First-principles data

LuPt$_{2}$Si (space group #62) | DFT-r2SCAN | root-mean-square Fermi velocity 4.29 10⁵ m/s